At the rMS-RPBEl level, TiCl3 [C2/c] shows a maximum site-projected spin moment of 0.874 μB. According to PET-OMAD-S (machine-learned potential), La₄AsPSe₂ [C2, No. 5] has a bulk modulus of 69 GPa. At the SevenNet-0 (machine-learned potential) level, Ru₆TiTa [Pmm2, No. 25] shows a heat of formation of -0.2 eV/atom. At the AM05 level, Hg substituting for Ag in Ag3AsO4 [P-43n] (8.33% Hg) shows a density of states within about 0.4 eV of the Fermi energy of 0.073 states/eV per atom.